Computed values

* Ru (#194), In on Ru's site at the coherent twin boundary on (10-11): r2SCAN meta-GGA (remark: not checked against measurements) segregation energy at the smaller site in the fault plane (negative = bound) -0.075 eV, E_seg at the most stable site near the fault, negative for binding -0.239 eV
* CHCCHCC(ads) → CCCHCC(ads) + H(ads) on CoAl(110) with mixed Al/Co termination: harmonic transition-state theory on optB88-vdW//rev-vdW-DF2 (remark: the same calculation in rev-vdW-DF2 missed its lab check on barriers) log10 k_fwd (s⁻¹) at 200 °C 3.4, log10 k_fwd (s⁻¹) at 300 °C 5.2, log10 k_fwd (s⁻¹) at 400 °C 6.4, log10 of the reverse rate constant in s⁻¹ at 300 °C, per site at unit coverages 5.9
* methylated a-SiO₂ (SiOCH model) with 2.8 Si-CH₃ and 1.4 OH per nm², reaction O-H* + Hf(MeCp)2Me2 → O-Hf(MeCp)Me2* + MeCpH (Hf(MeCp)2Me2 = dimethylbis(methylcyclopentadienyl)hafnium), 1.45 nm² cell, gas at 10 Pa: transition-state theory on ωB97M-V//r2SCAN+rVV10 (remark: r2SCAN+rVV10 missed its lab check on sticking probabilities; one patch of a glass that a learned potential made; the slab may have a lower form; with estimated vibrations) log10 of the first-order rate constant for reaction of the adsorbed species, in s⁻¹, at 250 °C -1.9
* Cu₄CsS₃ (#123), r2SCAN structure: LAK ballistic conductance per unit area across the (001) plane 0.0611 ×10¹⁵ S/m², ballistic conductance per unit area across the (100) plane 0.305 ×10¹⁵ S/m², ballistic conductance per unit area across the (110) plane 0.289 ×10¹⁵ S/m², ballistic conductance per unit area across the (101) plane 0.285 ×10¹⁵ S/m², ballistic conductance per unit area across the (111) plane 0.279 ×10¹⁵ S/m²
* thermal-mode ALD Mo on Mo(110) (precursor: MoBr₄, co-reactant: Si₂H₆), doses: 10 Pa for 2 s then 100 Pa for 10 s, with 5 s purges: a mean-field microkinetic model on RPBE//rev-vdW-DF2 (worse than guessing on published processes) (remark: this model missed its lab check) lower bound of the atomic layer deposition temperature window, scanned over 50–400 °C 75 °C, upper temperature limit of the ALD window (scanned from 50 to 400 °C) 400 °C
* ScI₃/Al₃Sc(111) with mixed Al/Sc termination: optB88-vdW//rev-vdW-DF2 (remark: the same calculation in rev-vdW-DF2 missed its lab check on binding energies) adsorption free energy in the harmonic approximation at 200 °C and 10 Pa -2.24 eV, adsorption free energy in the harmonic approximation at 300 °C and 10 Pa -1.96 eV, adsorption free energy in the harmonic approximation at 400 °C and 10 Pa -1.68 eV
* gaseous GeH2Et2, name: diethylgermane: ωB97X-D3(BJ) zero point energy (ZPE) 4.019 eV
* amorphous InGaZnO4 (cooled at 270 K/ps), Ga atom (bonded to 4 O; 3.56 Å from the defect) at an O vacancy holding one H (charge -1; as H on metal; the missing O was bonded to 2 In, 1 Ga and 1 Zn; nearest metals In at 1.9 Å, Ga at 1.9 Å, Zn at 2.0 Å, In at 2.7 Å and Ga at 3.6 Å): r2SCAN meta-GGA (remark: such values missed their lab check; a learned potential made the glass; it may ionize in a larger cell; metals trap two of the electrons, and in HSE06 such forms are almost never as stable as charge +1) NQCC C_Q for Ga-71 9.8 MHz, electric field gradient asymmetry parameter 0.21